Calculated properties

TlCa2BiS4 in Cmmm | r2SCAN+rVV10 | mean atomic volume 24.8 Å^3/atom
tetragonal ScPd5Be2 intermetallic in I4/mmm | GGA-PBEsol | mean atomic volume 13.2 Å^3/atom
ThCr2Si2-type BaRh2As2 | GGA-PBEsol | mean atomic volume 20.6 Å^3/atom
LiMgIn2 in Pmm2 | r²SCAN | mean atomic volume 21.4 Å^3/atom